Computed values

tetragonal YInN2 (No. 123)
functional: LDA
remark: doubtful
DOS within ~0.2 eV of EF: 0.034 states/eV per atom

tetragonal Mg3Na2P2S (No. 123)
functional: r²SCAN
DOS within ~0.2 eV of EF: 0.167 states/eV per atom

MnNbO4 (I-4m2)
functional: GGA-PBE
DOS within ~0.2 eV of EF: 0.252 states/eV per atom
spin polarization near the Fermi level: 81.56 %
maximum spin magnetic moment on a single atom: 3.644 μB

orthorhombic Ni3Cu3Sn2 (No. 25), at 2 GPa
functional: SCAN
DOS within ~0.2 eV of EF: 0.513 states/eV per atom

monoclinic IrPt2NiSi4 (No. 6), -3% biaxial strain parallel to (001)
functional: GGA-PBE
DOS within ~0.2 eV of EF: 0.255 states/eV per atom

cubic ZnTiAg2 (No. 225), constrained to the ZnTiPt2 lattice
functional: r²SCAN
DOS within ~0.2 eV of EF: 0.428 states/eV per atom
mean Fermi velocity ⟨vF⟩: 4.616 10⁵ m/s

trigonal ordered W0.5Mo0.5N (No. 156)
functional: revTPSS
DOS within ~0.2 eV of EF: 0.338 states/eV per atom

tetragonal TiCrN2 (No. 123)
functional: r2SCAN+rVV10
DOS within ~0.2 eV of EF: 0.287 states/eV per atom
mean Fermi velocity ⟨vF⟩: 6.271 10⁵ m/s
spin polarization near the Fermi level: -22.66 %
maximum spin magnetic moment on a single atom: 2.563 μB

cubic Ta (No. 225)
functional: GGA-PBEsol
DOS within ~0.2 eV of EF: 1.204 states/eV per atom
mean Fermi velocity ⟨vF⟩: 5.711 10⁵ m/s

WTaTe4 (P-6m2)
functional: PW91
DOS within ~0.2 eV of EF: 0.533 states/eV per atom

Cd4S3Te (R-3m)
functional: r2SCAN+rVV10
DOS within ~0.2 eV of EF: 0.131 states/eV per atom

hexagonal NbSiC2 (No. 186)
functional: GGA-PBE
DOS within ~0.2 eV of EF: 0.424 states/eV per atom